Q: What does PBEsol (partly with r2SCAN force constants) + T-matrix and Boltzmann transport give for V on C's site in 3C-SiC (space group F-43m) (charge +3, V relaxed off the site, like an interstitial beside a vacancy, no free-carrier scattering, 1e20 defects/cm³) (remark: the same calculation in r2SCAN missed its lab check on dopants that give free carriers; the defect's scattering is probably a little low; may not be converged in the phonon mesh)?
A: The lattice thermal conductivity κL at 300 K including only the force-constant perturbation of the defect is 162 W m-1 K-1.